* Si vacancy close to the interface of a Si0.5Ge0.5 epilayer pseudomorphically strained to Si(001), z = 2.1 Å into Si0.5Ge0.5, with z = 0 at interface 1, site surrounded by 2 Ge and 2 Si nearest neighbours: HISS (remark: one site in one model; shallow levels aren't counted; a nearby site is lower; a lower state of another sort isn't counted) lowest-energy charge state with the Fermi level at the Si0.5Ge0.5 valence band edge 0.00 e, equilibrium charge state with EF at the conduction band edge of Si0.5Ge0.5 -2 e